Calculated properties

4H-SiC (P63mc), Rh on Si's site, on the 2b site with 4 C neighbours at a mean 1.89 Å
functional: r2SCAN
shortest Rh–C separation, defect charge +1: 1.98 angstrom
off-center displacement of Rh (charge state +1): 0.02 angstrom
shortest Rh–C separation, defect charge 0: 2.01 angstrom
off-center displacement of Rh (charge state 0): 0.02 angstrom
shortest Rh–C separation, defect charge -1: 2.02 angstrom
off-center displacement of Rh (charge state -1): 0.02 angstrom